DFT results

formula, symmetry, functional, remark, result
ordered Sn0.4Ge0.6Se0.8Te0.2, "Cm, no. 8", PET-MAD-S 1.6 (machine-learned potential), -, shear modulus (Hill average) 17.72 GPa; Young's modulus (Hill average) 44.06 GPa; Poisson's ratio (Hill average) 0.243; longitudinal speed of sound in a polycrystal 3.054 km/s; transverse speed of sound in a polycrystal 1.779 km/s; elastic Debye temperature 196.7 K
Na2Pb2S3, C2/m, MACE-MPA-0 (machine-learned potential), -, shear modulus (Hill average) 12.71 GPa; Young's modulus (Hill average) 32.53 GPa; Poisson's ratio (Hill average) 0.280; longitudinal speed of sound in a polycrystal 3.038 km/s; transverse speed of sound in a polycrystal 1.680 km/s; elastic Debye temperature 180.7 K
Sr2BaNa3AsSb2, "Amm2, no. 38", PET-MAD-S 1.6 (machine-learned potential), -, shear modulus (Hill average) 22.31 GPa; Young's modulus (Hill average) 53.75 GPa; highest zone-centre vibration of the computed cell 195.2 cm⁻¹; energy of mixing from Na3Ba3AsSb2 and Na3Sr3AsSb2 in the P-62m structure 1.436 meV/atom; Poisson's ratio (Hill average) 0.204; longitudinal speed of sound in a polycrystal 3.825 km/s
ZnCdSn2As4, I-4, MACE-MPA-0 (machine-learned potential), -, shear modulus (Hill average) 18.96 GPa; Young's modulus (Hill average) 50.93 GPa; highest zone-centre vibration of the computed cell 217.1 cm⁻¹; energy of mixing from CdSnAs2 and ZnSnAs2 in the I-42d structure 4.667 meV/atom; Poisson's ratio (Hill average) 0.343; longitudinal speed of sound in a polycrystal 3.854 km/s
ordered LaGa0.5Al2.5, "Amm2, no. 38", PBEsol, -, shear modulus (Hill average) 40.79 GPa; Young's modulus (Hill average) 102.1 GPa; Poisson's ratio (Hill average) 0.251; longitudinal speed of sound in a polycrystal 5.135 km/s; transverse speed of sound in a polycrystal 2.960 km/s; elastic Debye temperature 351.9 K
AuCsS2, "P4/mbm, no. 127", PET-MAD-S 1.6 (machine-learned potential), -, shear modulus (Hill average) 13.89 GPa; Young's modulus (Hill average) 35.81 GPa; elastic constant C11 36.40 GPa; elastic constant C12 17.60 GPa; elastic constant C13 12.44 GPa; elastic constant C33 123.0 GPa
Co6FeMn5, "Cmmm, no. 65", PET-OMat-S (machine-learned potential), -, shear modulus (Hill average) 95.96 GPa; Young's modulus (Hill average) 235.9 GPa; Poisson's ratio (Hill average) 0.229; longitudinal speed of sound in a polycrystal 5.795 km/s; transverse speed of sound in a polycrystal 3.434 km/s; elastic Debye temperature 499.7 K
anti-CdI2-type Ta2C, -, MACE-MPA-0 (machine-learned potential), -, shear modulus (Hill average) 130.2 GPa; Young's modulus (Hill average) 340.5 GPa; elastic constant C11 498.1 GPa; elastic constant C12 178.0 GPa; elastic constant C13 194.9 GPa; elastic constant C33 532.1 GPa
ordered Sn0.2Ge0.8S0.6Te0.4, "R3m, no. 160", PBEsol, -, shear modulus (Hill average) 23.29 GPa; Young's modulus (Hill average) 59.75 GPa; elastic constant C11 104.3 GPa; elastic constant C12 26.11 GPa; elastic constant C13 29.21 GPa
In3P2As, "Pmn2_1, no. 31", PBEsol, -, shear modulus (Hill average) 30.33 GPa; Young's modulus (Hill average) 78.43 GPa; Poisson's ratio (Hill average) 0.293; Vickers hardness (empirical estimate) 4.580 GPa; longitudinal speed of sound in a polycrystal 4.518 km/s
Ti3Ir2CoIn2Al, Amm2, MACE-MPA-0 (machine-learned potential), -, shear modulus (Hill average) 56.00 GPa; Young's modulus (Hill average) 148.9 GPa; highest zone-centre vibration of the computed cell 355.0 cm⁻¹; Poisson's ratio (Hill average) 0.330; longitudinal speed of sound in a polycrystal 4.763 km/s; transverse speed of sound in a polycrystal 2.402 km/s
AuN2Te, P-1, rev-vdW-DF2, -, shear modulus (Hill average) 3.65 GPa; Young's modulus (Hill average) 9.63 GPa; Poisson's ratio (Hill average) 0.319
GaZn2CaSi, "I-4m2, no. 119", PET-OMat-S (machine-learned potential), -, shear modulus (Hill average) 15.19 GPa; Young's modulus (Hill average) 41.75 GPa; elastic constant C11 73.06 GPa; elastic constant C12 35.36 GPa; elastic constant C13 46.52 GPa; elastic constant C33 111.8 GPa
Ag5Pd2, "C2/m, no. 12", EAM (force field), -, shear modulus (Hill average) 36.50 GPa; Young's modulus (Hill average) 99.05 GPa; Poisson's ratio (Hill average) 0.357; longitudinal speed of sound in a polycrystal 3.861 km/s; transverse speed of sound in a polycrystal 1.823 km/s; elastic Debye temperature 241.1 K
Au3Pt2Ba, "P6/mmm, no. 191", HSE06, -, shear modulus (Hill average) 43.55 GPa; Young's modulus (Hill average) 115.9 GPa; elastic constant C11 146.8 GPa; elastic constant C12 80.28 GPa; elastic constant C13 93.05 GPa; elastic constant C33 228.9 GPa
InGa2P2Sb, Cm, MACE-MPA-0 (machine-learned potential), -, shear modulus (Hill average) 28.69 GPa; Young's modulus (Hill average) 74.18 GPa; highest zone-centre vibration of the computed cell 325.8 cm⁻¹; energy of mixing from Ga3P2Sb and In3P2Sb in the Cm structure 14.84 meV/atom; Poisson's ratio (Hill average) 0.293; Vickers hardness (empirical estimate) 4.332 GPa
Al3AgMn2, "P4/mmm, no. 123", PET-OMat-S (machine-learned potential), -, shear modulus (Hill average) 62.70 GPa; Young's modulus (Hill average) 160.1 GPa; elastic constant C11 259.7 GPa; elastic constant C12 62.18 GPa; elastic constant C13 84.11 GPa; elastic constant C33 135.5 GPa
Ga4InN2As3, "R3m, no. 160", PBEsol, -, shear modulus (Hill average) 38.01 GPa; Young's modulus (Hill average) 98.61 GPa; elastic constant C11 125.6 GPa; elastic constant C12 55.36 GPa; elastic constant C13 46.87 GPa; elastic constant C33 187.3 GPa
TlAsTe2, "R-3m, no. 166", SevenNet-l3i5 (machine-learned potential), -, shear modulus (Hill average) 12.49 GPa; Young's modulus (Hill average) 32.81 GPa; elastic constant C11 50.87 GPa; elastic constant C12 17.33 GPa; elastic constant C13 24.27 GPa; elastic constant C33 33.54 GPa
ZrTiSn, I4/mmm, r²SCAN, doubtful, shear modulus (Hill average) 53.93 GPa; Young's modulus (Hill average) 139.3 GPa; elastic constant C11 144.4 GPa; elastic constant C12 104.5 GPa; elastic constant C13 72.20 GPa; elastic constant C33 223.2 GPa
ordered HfZr0.5Ti0.5N, "Amm2, no. 38", MACE-MPA-0 (machine-learned potential), -, shear modulus (Hill average) 73.57 GPa; Young's modulus (Hill average) 196.5 GPa; Poisson's ratio (Hill average) 0.335; longitudinal speed of sound in a polycrystal 5.525 km/s; transverse speed of sound in a polycrystal 2.751 km/s; elastic Debye temperature 373.3 K
CsI2, "C2/m, no. 12", PET-OMAD-S (machine-learned potential), -, shear modulus (Hill average) 2.90 GPa; Young's modulus (Hill average) 7.72 GPa; Poisson's ratio (Hill average) 0.329; longitudinal speed of sound in a polycrystal 1.696 km/s; transverse speed of sound in a polycrystal 0.857 km/s; elastic Debye temperature 75.60 K
Ba2IrO6, Fm-3m, SevenNet-l3i5 (machine-learned potential), -, shear modulus (Hill average) 16.27 GPa; Young's modulus (Hill average) 43.88 GPa; elastic constant C11 63.49 GPa; elastic constant C12 40.60 GPa; elastic constant C44 20.60 GPa; Poisson's ratio (Hill average) 0.348
Sr3SeTe2, "Immm, no. 71", SevenNet-l3i5 (machine-learned potential), -, shear modulus (Hill average) 15.84 GPa; Young's modulus (Hill average) 40.79 GPa; Poisson's ratio (Hill average) 0.288; longitudinal speed of sound in a polycrystal 3.397 km/s; transverse speed of sound in a polycrystal 1.854 km/s; elastic Debye temperature 186.7 K
La4Ni4Fe3RuAl8, I-42m, SevenNet-l3i5 (machine-learned potential), -, shear modulus (Hill average) 19.55 GPa; Young's modulus (Hill average) 54.95 GPa; highest zone-centre vibration of the computed cell 349.4 cm⁻¹; Poisson's ratio (Hill average) 0.406; longitudinal speed of sound in a polycrystal 4.520 km/s; transverse speed of sound in a polycrystal 1.802 km/s
CuSr2Ba2, "P4/mmm, no. 123", PET-OMAD-S (machine-learned potential), -, shear modulus (Hill average) 10.53 GPa; Young's modulus (Hill average) 25.33 GPa; elastic constant C11 27.73 GPa; elastic constant C12 7.60 GPa; elastic constant C13 7.24 GPa; elastic constant C33 28.10 GPa
AuK3Br2, "Immm, no. 71", MACE-MPA-0 (machine-learned potential), -, shear modulus (Hill average) 6.77 GPa; Young's modulus (Hill average) 17.61 GPa; Poisson's ratio (Hill average) 0.300; longitudinal speed of sound in a polycrystal 2.615 km/s; transverse speed of sound in a polycrystal 1.397 km/s; elastic Debye temperature 138.4 K
ordered Ga0.6Al0.4P0.8Sb0.2, "R3m, no. 160", PBEsol, -, shear modulus (Hill average) 40.33 GPa; Young's modulus (Hill average) 102.4 GPa; elastic constant C11 131.1 GPa; elastic constant C12 48.18 GPa; elastic constant C13 39.52 GPa; elastic constant C33 152.2 GPa
Sc3InGa4O12, C2/m, PBEsol, -, shear modulus (Hill average) 79.88 GPa; Young's modulus (Hill average) 209.9 GPa; highest zone-centre vibration of the computed cell 676.3 cm⁻¹; energy of mixing from InGaO3 and ScGaO3 in the P63/mmc structure 7.986 meV/atom; Poisson's ratio (Hill average) 0.314; longitudinal speed of sound in a polycrystal 7.390 km/s
ordered W0.2Mo0.8Rh, "P4/mmm, no. 123", PET-OMAD-S (machine-learned potential), -, shear modulus (Hill average) 141.8 GPa; Young's modulus (Hill average) 361.0 GPa; elastic constant C11 527.8 GPa; elastic constant C12 86.70 GPa; elastic constant C13 174.3 GPa; elastic constant C33 454.9 GPa
BiSnCs, "P6_3mc, no. 186", PBEsol, -, shear modulus (Hill average) 11.87 GPa; Young's modulus (Hill average) 30.02 GPa; elastic constant C11 37.02 GPa; elastic constant C12 16.55 GPa; elastic constant C13 13.00 GPa; elastic constant C33 32.99 GPa
Au2Ni, "C2/m, no. 12", MACE-MPA-0 (machine-learned potential), -, shear modulus (Hill average) 34.30 GPa; Young's modulus (Hill average) 95.35 GPa; Poisson's ratio (Hill average) 0.390; longitudinal speed of sound in a polycrystal 3.450 km/s; transverse speed of sound in a polycrystal 1.466 km/s; elastic Debye temperature 197.0 K